compound  system  method  remark  vacuum level (VL) shift due to the adsorbate, referenced to the adsorbate-free surface [eV]
amorphous SiO2 with 4.1 OH per nm²  reacted benzaldehyde (inserted into a surface Si-O bond), coverage 0.69 per nm²  r²SCAN on r²SCAN+rVV10 geometries  one small patch, and a learned potential made the glass; the surface is metastable, as it has a lower form; other products may be lower  -0.45